## fcc palladium
PBE results
D_calc: 11.49 g/cm^3
average nearest-neighbor distance ⟨dNN⟩: 2.791 Å
lattice parameter a: 3.947 Å
average of the 12 shortest interatomic distances from the Pd site: 2.791 Å
experiment: density = 12 g/cm³ (near STP), a = 3.88 Å